Computed values

Formula  Space group  System  Method  Remark  Result
Ba$_2$VN$_3$  Cmce, no. 64  As$_{\mathrm{N}}$ defect (site 2 of 3), 1 out of 12  MACE-MPA-0 (machine-learned potential)  -  energy of substitution 1.03 eV
Ta$_3$TeI$_7$  P6$_3$mc, no. 186  two-dimensional structure, 1 layer thick  r2SCAN+D3(BJ)  doubtful  conduction band minimum below the vacuum level 4.51 eV
MgNi2AuN  P4/mmm  As substituting for N, doped with 25% arsenic  DFT-HSE06  -  density of states N(E) averaged over approximately E$_F$ ± 0.4 eV 0.283 states/eV per atom
Ca2MgO3  P-3m1  (11-20) surface, 9.7 Å film  DFT-PBEsol  -  E$_{surf}$ 1.54 J m⁻²
Nb3NiS6  P6322  Mn substituting for Ni, 1 in 4  DFT-HSE06  -  total spin magnetic moment of the cell 10.43 μ_B; largest atomic spin magnetic moment 4.421 μ_B
LiMgCl$_2$Br  P2$_1$/m, no. 11  (010) surface plane, 7.5 Å thin film  DFT-HSE06  -  calculated direct band gap 6.263 eV
Sr$_5$Pb$_3$F  Fmmm, no. 69  In$_{\mathrm{Pb}}$ defect (9-fold site), 1 out of 12  DFT-PBEsol  -  energy of substitution 0.47 eV
Y2Ir3AuSi4  C222  neutral Au vacancy, 40-atom cell, from the pure elements  MACE-MPA-0 (machine-learned potential)  -  defect formation energy 0.96 eV
Co$_3$NiAl$_4$  P4/mmm, no. 123  -  DFT-r2SCAN  -  density of states N(E) averaged over approximately E$_F$ ± 0.4 eV 0.363 states/eV per atom; near-E$_F$ spin polarization 24.67 %; largest atomic spin magnetic moment 0.641 μ_B
Ti3Se4  C2/m  (110) surface, 6.7 Å film  DFT-PBEsol  -  WF 4.63 eV
CoCl3  -  sheet  DFT-HSE06  -  conduction band minimum below the vacuum level 4.80 eV
InGaBAs$_3$  Imm2, no. 44  Al$_{\mathrm{In}}$ defect, 1 out of 5  DFT-PBEsol  -  energy of substitution -0.76 eV
HfAt$_4$  P-1, no. 2  neutral V$_{\mathrm{At}}$ defect (1-fold site), supercell size: 30 atoms, chemical potential limit: Hf-rich  r2SCAN+D3(BJ)-ATM  doubtful: it includes the strain energy of another functional's geometry  defect formation energy 1.01 eV
CaPb4Se5  I4/m  -  DFT-PBEsol  -  atomic volume 27.9 A^3/atom
V$_6$MnRu  Amm2, no. 38  neutral vanadium antisite on the Mn site, simulation box of 32 atoms  HSE03  -  density of states N(E) averaged over approximately E$_F$ ± 0.4 eV 0.797 states/eV per atom
SrAsP$_2$  P-1, no. 2  -  PET-OMAD-S (machine-learned potential)  -  atomic volume 22.8 A^3/atom
Cd$_3$HgS$_2$Te$_2$  P3m1, no. 156  -  DFT-HSE06  -  formation energy from the elements -0.54 eV per atom
SrYSb  I4/mmm, no. 139  P$_{\mathrm{Sb}}$ defect, 25% P substitution  HSEsol  -  density of states N(E) averaged over approximately E$_F$ ± 0.4 eV 0.780 states/eV per atom
V$_2$Ru$_5$Ir  Amm2, no. 38  neutral Ru$_{\mathrm{V}}$ defect (site 2 of 2), simulation box of 32 atoms  DFT-PBEsol  -  density of states N(E) averaged over approximately E$_F$ ± 0.4 eV 1.064 states/eV per atom
MgSnP  R-3m, no. 166  (10-11) surface plane, 7.6 Å thin film  rVV10  -  WF 4.27 eV
iron(II) selenate  Pmn2$_1$, no. 31  (100) surface plane, 11.9 Å thin film  DFT-r2SCAN  not the ground state  E$_{vac}$ − E$_{VBM}$ 5.64 eV
Nb$_6$WMo$_5$  Immm, no. 71  -  DFT-r2SCAN  -  density of states N(E) averaged over approximately E$_F$ ± 0.4 eV 0.669 states/eV per atom
YSc$_2$N  R-3m, no. 166  -  r2SCAN+D3(BJ)+SOC  doubtful: it includes the strain energy of another functional's geometry  formation energy from the elements -1.01 eV per atom
Mg2Al2Se3Te2  P-3m1  neutral Mg-on-Al antisite, 63-atom cell, from the pure elements  HSE06+D3(BJ)  doubtful: it includes the strain energy of another functional's geometry  defect formation energy 0.76 eV